- amorphous Ga-Zn oxide (Ga:Zn = 1:1), O atom (bonded to 2 Ga and 1 Zn; 4.00 Å from the defect) at interstitial H (charge -1; as a hydroxyl; nearest metals Zn at 2.4 Å, Ga at 2.4 Å, Zn at 2.4 Å, Zn at 2.6 Å and Ga at 3.2 Å): r2SCAN (remark: such values missed their lab check; a learned potential made the glass; metals trap two of the electrons; includes a lasting rearrangement of the glass) quadrupole coupling C_Q of ¹⁷O 5.69 MHz, field-gradient asymmetry η 0.54
- m-zirconium(IV) oxide, F_O–Ge_Zr center, charge 0, spin 1/2, on the O site with 3 Zr at a mean 2.09 Å, about C1 symmetry, nucleus: O with 3 Zr at 2.12 to 2.24 Å and 1 Ge at 2.23 Å, 2.23 Å from the atom with the most spin: r2SCAN on HSE06 geometries (remark: this charge is never the stable one; in a test radical the isotropic part was over 25% off the all-electron value) isotropic ¹⁷O hyperfine coupling a -87.5 MHz, axial ¹⁷O hyperfine coupling b (A∥ = a + 2b) -15.3 MHz
- fully strained Si0.5Ge0.5 on Si(001), Ge atom (bonded to 3 Si at 2.37 to 2.41 Å and 1 Ge at 2.44 Å; 3.8 Å from the defect's centre; 4.9 Å into the Si0.5Ge0.5 from the interface) at a Ge vacancy (charge -1; spin moment 1 μB; 2.1 Å into the Si0.5Ge0.5 from the interface) in a stack: HSE06 ΔSCF (remark: atoms' shifts narrowly missed their lab check; one small model of the interface; the mean of any spin-split line) core-level Ge 2p binding-energy shift (relative to the mean line inside the Si0.5Ge0.5 without the defect) -0.34 eV
- rutile TiO2 in P42/mnm, Ru on Ti's site, charge +2, spin 1, about C2 symmetry, nucleus: O with 3 Ti at 1.93 to 1.99 Å, 3.98 Å from the atom with the most spin, mean of 2 alike: PBEsol on HSE06 geometries isotropic ¹⁷O hyperfine coupling a -0.37 MHz, axial ¹⁷O hyperfine coupling b (A∥ = a + 2b) -0.52 MHz, quadrupole coupling eQVzz/h of ¹⁷O 1.04 MHz, net spin on the atom (in its Voronoi cell) 0.005 electrons
- pristine (0001) facet of Ru, ordered monolayer of the phosphonic acid C18H39O3P (R-PO(OH)2 → RPO3H* + ½ H2, R = octadecyl), 3.17 × 10¹⁴ molecules/cm², 1 per cell: rev-vdW-DF2 (remark: this kind of calculation missed its lab check; such tilts were far too large) tilt of the tails from the surface normal 58 degrees
- alpha-aluminum(III) oxide, Mg_Al–V_O center, N↑ − N↓ equivalent to 0 μB at q = +1 and 1 μB at q = 0: r2SCAN (remark: such values missed their lab check) emission width at 0 K (electron capture at charge +1) 0.76 eV, emission width at 0 K (hole capture at charge 0) 0.75 eV
- adsorbed cyclic C(CH2CH2)CHCHCHCH on the RuAl(110) surface exposing both Al and Ru: RPBE//rev-vdW-DF2 (remark: the same calculation in rev-vdW-DF2 missed its lab check) formation energy (against CH4(g) and H2(g)) 8.20 eV
- tantalum(IV) carbide in Fm-3m, cubic, free-standing 0.45 nm thick (100) film, at 300 K, for charge transport in the [001] direction in a slab of 2 atomic planes: PBEsol + non-self-consistent spin-orbit coupling on rescaled r2SCAN geometries (remark: not checked against measurements) ballistic conductance per width (Fermi level shifted by -0.2 eV) 5.24 G₀/nm, ballistic conductance per width (Fermi level shifted by -0.1 eV) 5.42 G₀/nm, ballistic conductance per width (Fermi level shifted by +0.1 eV) 5.99 G₀/nm, ballistic conductance per width (Fermi level shifted by +0.2 eV) 6.02 G₀/nm
- fluorinated wurtzite ZnO(0001), with 5.6 bridging F per nm², etch step *ZnF2 + *O + HF(g) + H2O(g) → *ZnF2-F + *O-H + H2O(g), where F is shared with Zn and Zn (HF splitting its H-F bond over ZnF2 and O, with H2O as the proton's relay), 1.08 nm² surface cell: HSE06-D3(BJ)//r2SCAN+rVV10 (remark: not checked against measurements; the polar slab has an unscreened field) co-adsorption energy of both molecules before reaction (negative if bound) -2.03 eV, reaction energy (from the separated reactants to the separated products, at the best site found) -0.83 eV
- Al7BN8 in Cm, monoclinic, point defect Ni_Al, ordered-alloy cell, site 4b, N coordination number 4, mean interatomic distance to these N atoms 1.90 Å: HSE06 (remark: this method missed its lab check on levels) zero phonon line (electron capture at charge 0) 3.21 eV, relaxation energy (electron capture at charge 0) 0.81 eV, mean phonon energy (electron capture at charge 0) 85 meV, classical barrier to nonradiative capture (electron capture at charge 0) 1.76 eV, emission peak if radiative (electron capture at charge 0) 2.39 eV, emission width at 300 K (electron capture at charge 0) 0.64 eV
- a-SiO2 (normal density, bond-switching model), one Xe atom, lowest-energy site in one cell, centered 3.22 Å from the nearest atom of the pristine glass, shortest contact Xe–O 3.28 Å: r2SCAN on r2SCAN+rVV10 geometries (remark: not checked against measurements; the glass is a bond-switching model) solution energy (from the free gas, negative if bound) 0.00 eV
- (100) surface of Si0.5Ge0.5 in the 2×1 reconstruction with one H at each end of every dimer, etch step (*Ge)2GeH2 → the surface without it + GeH2(g) (GeH2 leaving; once the site has reacted with 1 H2), 1.22 nm² surface cell: r2SCAN+rVV10 (remark: one random arrangement of the alloy) change in the cell's outward dipole (after the step, with any gaseous product gone, from the surface before the step) -0.05 e Å